Computed values

Task: estimate the r²SCAN+D4 result for a free-standing 2D crystal of In6Ga2Se3S5 (remark: doubtful: it includes the strain energy of another functional's geometry).
Answer: mixing energy relative to isostructural In3GaSe4 and In3GaS4 sheets -2.506 meV/atom